When ZnSe (space group R3m) is calculated with N12, the computed band gap is 1.5 eV. Experimentally, ZnSe (F-43m) has a band gap of 2.67 eV (300 K, direct).
We ran PBE+U on KNi4O5F (space group Cmmm, #65) and found that its a-axis length is 5.495 angstrom, its cell length b is 5.564 angstrom and its c-axis length is 8.354 angstrom.